Computed values

[r2SCAN meta-GGA] CuMoZr2 [Fm-3m, #225]: average Bader charge of Zr = 1.20 e, average Bader charge of Mo = -1.43 e, average Bader charge of Cu = -0.96 e
[r2SCAN meta-GGA] K2PbSe2O6 [R-3m, #166]: average Bader charge of K = 0.89 e, average Bader charge of Pb = 1.43 e, average Bader charge of Se = 1.94 e, average Bader charge of O = -1.18 e
[r2SCAN meta-GGA] Rb2GeB4O9 [P21, #4]: average Bader charge of Rb = 0.90 e, average Bader charge of Ge = 2.52 e, average Bader charge of B = 2.42 e, average Bader charge of O = -1.56 e
[r2SCAN meta-GGA] CaSi2 [P63mc, #186]: average Bader charge of Ca = 1.36 e, average Bader charge of Si = -0.68 e
[r2SCAN meta-GGA] InCsP2O7 [P21/c, #14]: average Bader charge of Cs = 0.91 e, average Bader charge of In = 2.17 e, average Bader charge of P = 3.88 e, average Bader charge of O = -1.55 e
[r2SCAN meta-GGA] MnCuAuGa [F-43m]: average Bader charge of Mn = 0.86 e, average Bader charge of Cu = -0.12 e, average Bader charge of Au = -1.11 e, average Bader charge of Ga = 0.37 e
[r²SCAN+U+rVV10] RbPbMnCl5 [C2/c]: average Bader charge of Rb = 0.88 e, average Bader charge of Pb = 1.35 e, average Bader charge of Mn = 1.42 e, average Bader charge of Cl = -0.73 e
[r²SCAN+rVV10] CuCeBaTeS2 [Cmcm, #63]: average Bader charge of Ba = 1.46 e, average Bader charge of Ce = 1.80 e, average Bader charge of Cu = 0.28 e, average Bader charge of Te = -1.04 e, average Bader charge of S = -1.25 e
[r²SCAN+rVV10] C6H6ClCuNO3 [P-1, #2]: average Bader charge of N = -1.31 e, average Bader charge of H = 0.29 e, average Bader charge of Cu = 1.17 e, average Bader charge of C = 0.46 e, average Bader charge of O = -1.24 e, average Bader charge of Cl = -0.64 e
[r2SCAN meta-GGA] BaPdIn [Pbcm]: average Bader charge of Ba = 1.14 e, average Bader charge of Pd = -1.04 e, average Bader charge of In = -0.10 e
[r2SCAN meta-GGA] LuPbF5 [C2/c, #15]: average Bader charge of Pb = 1.65 e, average Bader charge of Lu = 2.37 e, average Bader charge of F = -0.81 e
[r2SCAN meta-GGA] Zn6Fe6Y [Immm, #71]: average Bader charge of Y = 1.68 e, average Bader charge of Fe = -0.11 e, average Bader charge of Zn = -0.17 e
[r2SCAN meta-GGA] PdGe2 [Fm-3m]: average Bader charge of Pd = -0.60 e, average Bader charge of Ge = 0.30 e
[r2SCAN meta-GGA] Sn2ZnPt2NiLa3 [Amm2, #38]: average Bader charge of La = 1.49 e, average Bader charge of Ni = -0.67 e, average Bader charge of Pt = -1.54 e, average Bader charge of Zn = -0.15 e, average Bader charge of Sn = -0.28 e
[r²SCAN+rVV10] K2TeSe2 [Cmc21, #36]: average Bader charge of K = 0.80 e, average Bader charge of Te = 0.17 e, average Bader charge of Se = -0.89 e
[r2SCAN meta-GGA] Ir2Ti3Si3 [Cmcm, #63]: average Bader charge of Ti = 1.42 e, average Bader charge of Ir = -2.14 e, average Bader charge of Si = 0.01 e
[r2SCAN meta-GGA] Cu2PtAl [F-43m]: average Bader charge of Cu = -0.01 e, average Bader charge of Pt = -1.98 e, average Bader charge of Al = 2.00 e
[r²SCAN+rVV10] Mg2RbCs3Cl8 [P-3m1, #164]: average Bader charge of Cs = 0.89 e, average Bader charge of Rb = 0.84 e, average Bader charge of Mg = 1.72 e, average Bader charge of Cl = -0.87 e
[r2SCAN meta-GGA] Sn3Sc9N2 [P-3m1, #164]: average Bader charge of Sc = 1.28 e, average Bader charge of Sn = -2.37 e, average Bader charge of N = -2.08 e
[r2SCAN meta-GGA] YOHSe [P21/m, #11]: average Bader charge of Y = 2.13 e, average Bader charge of O = -1.37 e, average Bader charge of H = 0.59 e, average Bader charge of Se = -1.35 e
[r²SCAN+U] Ba4LaCrTi4O15 [Cmmm]: average Bader charge of Ba = 1.57 e, average Bader charge of La = 2.18 e, average Bader charge of Cr = 1.88 e, average Bader charge of Ti = 2.36 e, average Bader charge of O = -1.32 e
[r2SCAN meta-GGA] Sn3Zn4CdSr2 [P-4m2, #115]: average Bader charge of Sr = 1.39 e, average Bader charge of Cd = -0.22 e, average Bader charge of Zn = -0.15 e, average Bader charge of Sn = -0.65 e
[r2SCAN meta-GGA] La2Au6Sn [P-3m1]: average Bader charge of La = 1.72 e, average Bader charge of Au = -0.66 e, average Bader charge of Sn = 0.55 e
[r2SCAN meta-GGA] Ta2CAs [R3m]: average Bader charge of Ta = 1.58 e, average Bader charge of C = -1.99 e, average Bader charge of As = -1.17 e
[r2SCAN meta-GGA] ternary skutterudite Ge3Ir2Se3 [R-3]: average Bader charge of Ge = 0.70 e, average Bader charge of Ir = -0.37 e, average Bader charge of Se = -0.46 e
[r2SCAN meta-GGA] Al6Ga2Ni [P-62m, #189]: average Bader charge of Ni = -4.18 e, average Bader charge of Ga = -1.85 e, average Bader charge of Al = 1.31 e
[r2SCAN meta-GGA] Y15Si9C [P63mc]: average Bader charge of Y = 1.53 e, average Bader charge of Si = -2.23 e, average Bader charge of C = -2.43 e
[r²SCAN+U] SnFeMn2O6 [P1, #1]: average Bader charge of Mn = 1.70 e, average Bader charge of Fe = 1.91 e, average Bader charge of Sn = 2.52 e, average Bader charge of O = -1.30 e
[r²SCAN+rVV10] InSeI [P3m1]: average Bader charge of In = 1.21 e, average Bader charge of Se = -0.75 e, average Bader charge of I = -0.46 e
[r²SCAN+rVV10] PuCoCsSe3 [Cmcm, #63]: average Bader charge of Cs = 0.80 e, average Bader charge of Co = 0.67 e, average Bader charge of Pu = 1.73 e, average Bader charge of Se = -1.07 e
[r²SCAN+rVV10] PdY3Te2 [C2/m, #12]: average Bader charge of Y = 1.70 e, average Bader charge of Pd = -2.19 e, average Bader charge of Te = -1.45 e
[r²SCAN+rVV10] C10H4N2S4 [P21/c, #14]: average Bader charge of C = 0.02 e, average Bader charge of H = 0.12 e, average Bader charge of N = -1.25 e, average Bader charge of S = 0.44 e